Q: What does PBEsol give for Bi2GaSbTe6 [Cm] (remark: doubtful: the cell and its end members may not have kept one structure)?
A: The energy of mixing from BiSbTe3 and BiGaTe3 in the C2/m structure is 7.929 meV/atom.